First-principles data

| formula | system | theory | remark | piezoelectric strain coefficient d31 [pm/V] | piezoelectric strain coefficient d32 [pm/V] | piezoelectric strain coefficient d15 [pm/V] | piezoelectric strain coefficient d24 [pm/V] |
|---|---|---|---|---|---|---|---|
| Hf0.5Zr0.5O2 (polar orthorhombic, Pca2_1) co-doped with Gd on 6.25% and Ge on 3.12% of cation sites, with charge-compensating vacancies on 1.56% of the O sublattice | stress-free, one Zr15Hf14Gd2GeO63 SQS, monodomain, 1 = long axis, 3 = polarization direction with fluorite as the nonpolar reference | HSE06 hybrid DFT | not checked against measurements | -3.2 | -2.0 | -0.6 | 9.4 |
| Y,V-codoped polar orthorhombic HfO2 (Pca2₁) with 6.25% Y and 6.25% V on the cation sites | stress-free, one Hf28Y2V2O64 SQS, monodomain, 1 = long axis, 3 = polarization direction with fluorite as the nonpolar reference | DFT (PBEsol) | not checked against measurements | -5.2 | -2.3 | 3.0 | 8.6 |